MgScCu2Ga2 in P-3m1 / HSE06 (remark: doubtful: it includes the strain energy of another functional's geometry) / formation energy: -0.39 eV/atom
CsNaS in R-3m / HSE06 / formation energy: -1.04 eV/atom
hexagonal Hf4AlSnC2 in P-6m2 / r2SCAN+SOC / formation energy: -0.83 eV/atom
trigonal Co2Si3 in P-3m1 / revTPSS / formation energy: -0.58 eV/atom